SG4 predicts that monoclinic Rb2SrCd2S4 (space group C2/m) has a theoretical bandgap of 1.8 eV.

CAM-B3LYP+SOC gives tetragonal ZnHgSnGeP4 (space group I-4) a volume per atom of 23 Å³/atom.

DFT (r2SCAN) predicts that tetragonal ScPtRh2 (space group P4/mmm) (at 10 GPa) has a softest optical mode frequency at q = 0 (negative if unstable) of 160.9 cm^-1.

AM05 predicts that orthorhombic Rb2Li2ZnCdSe4 (space group C222) has an electron effective mass of 0.19 m₀.

DFT (LDA) gives trigonal CaAl2C2 (space group P-3m1) a softest optical mode frequency at q = 0 (negative if unstable) of 206.2 cm^-1.

BEEF-vdW gives trigonal dizirconium carbide (Zr2C) (space group P-3m1) (remark: without LO-TO splitting) a maximum zone-center phonon frequency (no LO-TO splitting) of 532 cm^-1.

SevenNet-l3i5 (machine-learned potential) predicts that Cd4Pd2GaAl (space group P-6m2) has an elastic stiffness coefficient c44 of 11.43 GPa, a ν_VRH of 0.411, a longitudinal wave velocity of the polycrystalline aggregate of 3.533 km s⁻¹, a shear sound speed (polycrystalline) of 1.370 km s⁻¹ and a θD from the mean sound velocity of 173.3 K.

hybrid DFT (HSE06) predicts that rhombohedral Al4PAsSb2 (space group R3m) has a theoretical bandgap of 1.2 eV.

hybrid DFT (HSE06) predicts that orthorhombic CdHgSTe (space group Pmm2) has a shear sound speed (polycrystalline) of 1.545 km s⁻¹ and a θD from the mean sound velocity of 166.0 K.

DFT (r2SCAN) predicts that hexagonal TiIrSi (space group P-62m) has a ρph(300 K) in the ab plane of 230.4 μΩ-cm, a phonon-induced electrical resistivity in the c direction at 300 K of 86.80 μΩ-cm, an e-ph coupling constant of 0.712 and a mean free path le of conduction electrons at 300 K of 1.557 nm.

optB88-vdW gives tetragonal HfNb2CN2 (space group I4mm) a mean density of states in a window of roughly ±0.2 eV centred on EF of 0.313 states/eV per atom.

DFT (r2SCAN) gives KAlSe2 (space group C2) a Se–neighbour distance averaged over the 2 closest atoms of 2.391 Å.

DFT-PBEsol gives tetragonal SrPd2SiP (space group I4mm) a volume per atom of 17 Å³/atom.

RS-DDH predicts that monoclinic Ca3PCl3 (space group Pm) (on the lattice of Cd3PCl3) has a theoretical bandgap of 3.6 eV.

r2SCAN+D3(BJ)-ATM gives Sr3Ca5N4Se (space group Cm) a hole effective mass mh* harmonically averaged over directions of 0.660 m₀.

HISS gives tetragonal ScZrN2 (space group P4/mmm) (-1.5% uniaxial strain along [110], other dimensions held) a theoretical bandgap of 0.0 eV.